Calculated properties

optB88-vdW//r2SCAN+rVV10 predicts that the reaction AcOH → OAc* + H* (by O-H scission; AcOH = acetic acid) on clean Cu(111) surface (0.88 nm² cell) (remark: r2SCAN+rVV10 missed its lab check on barriers) has an activation barrier from the adsorbed state of 0.72 eV and a ΔE_TS (vs. separated reactants) of 0.20 eV.
scalar-relativistic LDA predicts that a free pair of neutral fluorine and rhenium atoms (lowest electronic state found, relative to the separate atoms) (remark: not checked against measurements) has an interatomic potential at 0.5 Å of 978.9 eV, an interatomic potential at 0.6 Å of 527.5 eV and an interatomic potential at 0.7 Å of 289.1 eV.
r2SCAN + Boltzmann transport with a constant mean free path predicts that beta-WB (r2SCAN structure, axes c < a < b) (remark: this method missed its lab check) has an apparent carrier concentration from the magnitude of the mean Hall coefficient at 295 K of 7.37 ×10²² cm⁻³ and a carrier Hall mobility normalised to a mean free path of 1 nm at 295 K of 1.18 cm² V⁻¹ s⁻¹.
r2SCAN+rVV10 predicts that a single Cu adatom on W(110) with Co in a quarter of its top layer (remark: this method missed its lab check on metal adatoms; the added element's arrangement is assumed) has an energy change on adsorbing an isolated atom on the surface (negative if bound) of -4.053 eV.